Task: estimate the r2SCAN+rVV10 result for HCl-adsorbed AlN(10-10) (surface density 6.5 HCl nm⁻², no preadsorbed species) (0.93 nm² cell).
Answer: vacuum level offset between the modified and unmodified surfaces (modified minus unmodified), referenced to the bulk-like region of the slab 2.22 eV

Q: What does r2SCAN+rVV10 give for initially bare ZrO$_2$(-111) (monoclinic phase) + 3.0 HBr/nm² adsorbed (1.33 nm² cell) (remark: a rebuilt layer, which a real surface needn't reach)?
A: The vacuum level offset between the modified and unmodified surfaces (modified minus unmodified), referenced to the bulk-like region of the slab is 0.52 eV.

Task: estimate the rev-vdW-DF2//r2SCAN+rVV10 result for a reorganized amorphous SiO$_2$ surface with F after removal of 1.4 O/nm² and addition of 2 F in place of each (1.45 nm² cell) (remark: one patch of a glass that a learned potential made).
Answer: vacuum level offset between the modified and unmodified surfaces (modified minus unmodified), referenced to the bulk-like region of the slab 0.02 eV

Q: What does RPBE//r2SCAN+rVV10 give for GaN(0001), with OH on three in four of the top Ga atoms and H2O on the rest, after replacing 5.7 OH per nm² by Br (1.05 nm² cell) (remark: a rebuilt layer, which a real surface needn't reach; the polar slab has an unscreened field; the starting surface has a lower form)?
A: The vacuum level offset between the modified and unmodified surfaces (modified minus unmodified), referenced to the bulk-like region of the slab is 0.73 eV.